Calculated properties

formula & system & method & remark & base-10 logarithm of the uptake rate on W(110) relative to Si$_{3}$N$_{4}$ at 150 °C & base-10 logarithm of the uptake rate on W(110) relative to Si$_{3}$N$_{4}$ at 250 °C \\
\hline
pristine W(110) compared with an amorphous Si$_{3}$N$_{4}$ surface carrying 4.3 NH$_{2}$ and 4.3 NH groups per nm² & initial uptake of dichlorobis(cyclopentadienyl)hafnium after the inhibitor (dimethylamino)trimethylsilane (100 Pa; a layer with a one-molecule gap in each cell wherever it stays), partial pressure of the precursor: 10 Pa & transition-state theory on r²SCAN+rVV10 (no better than guessing on published processes) & this method missed its lab check on sticking probabilities; first steps on ideal surfaces, not a film's selectivity; one patch of a glass that a learned potential made; the reference surface relaxed to a lower form; the slab has a lower form; this approach missed its lab check on selectivity; uptake on W(110) may be too high & 8.2 & 7.2 \\